First-principles data

bare Ir(111) surface, O atom (bonded to H and C, and to Ir of the surface) of intact adsorbed EtOH, areal coverage of 0.98 per square nanometer by r²SCAN+rVV10 => bond distance R(O–H) 0.97 Å, bond distance R(O–C) 1.46 Å, oxygen–iridium bond distance to the surface 2.24 Å, Δz above the uppermost heavy atom of the adsorbate-free surface 2.3 Å
Ga-Zn-O in the amorphous phase (Ga:Zn at. ratio 5:1), Ga atom (bonded to 4 O; 3.67 Å from the defect) at an O vacancy (charge 0; the missing O was bonded to 3 Ga; nearest metals Ga at 1.5 Å, Ga at 1.6 Å, Ga at 2.2 Å, Ga at 3.4 Å and Ga at 3.7 Å) by LAK on r²SCAN geometries (remark: such values missed their lab check; a learned potential made the glass) => quadrupole interaction constant C_Q of the ⁷¹Ga nucleus -17.5 MHz
gaseous NbH3, name: niobium trihydride by B2GP-PLYP-D3(BJ)//ωB97X-D3(BJ) (remark: not checked against measurements) => vertical electron detachment energy of the anion 1.38 eV
reaction Ru(C6H6)(chd)(g) + 16 Al(CH3)2Cl(g) → RuAl2(s) + 6 AlH(CH3)2(g) + 8 Al(CH3)Cl2(g) + 2 C6H6(g) + C2H2(g) + 10 CH3(g), chd: 1,3-cyclohexadiene by ωB97M(2) with measured sublimation enthalpies and rev-vdW-DF2's formation energy of the solid (remark: the same calculation in ωB97M-V missed its lab check) => ΔH_298K for the reaction 21.94 eV
amorphous oxide with a metal composition of In:Ga:Zn = 4:2:3, O atom (bonded to 2 In and 2 Zn; to 3 In without the defect; 2.44 Å from the defect) at an O vacancy holding two H (charge 0; as two H on metals; the missing O was bonded to 4 In; nearest metals In at 2.1 Å, In at 2.2 Å, In at 2.6 Å, In at 2.6 Å and In at 3.3 Å) by r²SCAN (remark: such values missed their lab check; a learned potential made the glass) => ¹⁷O C_Q 2.06 MHz, EFG tensor asymmetry 0.67
Ne + S system (two neutral atoms in free space), ΔE = E_pair − ΣE_atom, lowest electronic state identified by scalar-relativistic r²SCAN (remark: not checked against measurements) => interaction energy at a separation of 0.8 Å 87.24 eV, interaction energy at a separation of 0.9 Å 52.28 eV, interaction energy at a separation of 1 Å 32.27 eV, interaction energy at a separation of 1.1 Å 20.49 eV, interaction energy at a separation of 1.2 Å 13.40 eV, interaction energy at a separation of 1.3 Å 9.036 eV
YAl₃N₄ [Cm], W_Y, alloy with an ordered atomic arrangement by DD-RSH-CAM => zero-phonon line for electron capture in charge state +3 2.25 eV, lattice reorganization energy λ (e⁻ capture, initial q = +3) 0.76 eV, mean energy of the phonons coupled to electron capture by a center of charge +3 98 meV, lower bound on the Huang–Rhys factor S for electron capture in charge state +3 7.7, classical energy barrier to non-radiative electron capture by the defect in charge state +3 0.73 eV, PL band maximum ħω_max for radiative capture of a CBM electron in charge state +3 1.49 eV
bare Ru(0001) surface, N atom (in C4H10NSi; bonded to 2 C and Si, and to Ru of the surface) of reacted SiH3(NEt2) (split into C4H10NSi (on Ru) and 3 × H (on Ru)), areal coverage of 0.99 per square nanometer by r²SCAN ΔSCF on r²SCAN+rVV10 geometries (remark: not checked against measurements; other products may be lower) => core-level N 1s binding-energy shift (relative to N bonded to 2 C and Si in gaseous SiH3(NEt2), after adding the adsorbate-free surface's work function) -0.41 eV, initial-state part of the N 1s shift (relative to N bonded to 2 C and Si in gaseous SiH3(NEt2), after adding the adsorbate-free surface's work function) 2.37 eV, final-state (screening) part of the N 1s shift (relative to N bonded to 2 C and Si in gaseous SiH3(NEt2), after adding the adsorbate-free surface's work function) -2.78 eV
wurtzite AlN [P63mc], O on N's site, charge 0, spin 1/2, about Cs symmetry, nucleus: Al with 4 N at 1.87 to 1.90 Å, 3.12 Å from the atom with the most spin, mean of 2 alike by r²SCAN on HSE06 geometries (remark: this charge is never the stable one) => ²⁷Al nuclear quadrupole coupling constant (NQCC) 2.05 MHz, Voronoi atomic spin population ρ 0.012 electrons
the gas-phase dissociation Mo(MeCp)2 → Mo(MeCp) + MeCp by PBE0-D3(BJ)//ωB97X-D3(BJ) (remark: not checked against measurements) => energy required to break the bond at T = 0 K 5.36 eV
monoclinic Ga₂O₃, N_O, charge +1, on the O site with 3 Ga at 1.84 to 1.94 Å, atom: Ga with 3 O at 1.83 to 1.87 Å and 1 N at 1.96 Å, 2.0 Å from the defect by PBEsol ΔSCF on r²SCAN geometries (remark: such values missed their lab check, which had only other elements) => Ga 2p binding energy shift with respect to the corresponding site in the pristine bulk 0.39 eV, ΔEB(Ga 2p) relative to the perfect-crystal Ga site average 0.45 eV
K + Te system (two neutral atoms in free space), lowest-energy state found, classical scattering from the repulsive branch, as a function of c.m. collision energy by scalar-relativistic Hartree-Fock (remark: not checked against measurements) => momentum transfer cross-section σmt at a collision energy of 100 eV 5.04 Å², momentum transfer cross-section σmt at a collision energy of 300 eV 2.93 Å², momentum transfer cross-section σmt at a collision energy of 1000 eV 1.45 Å², momentum transfer cross-section σmt at a collision energy of 3000 eV 0.709 Å²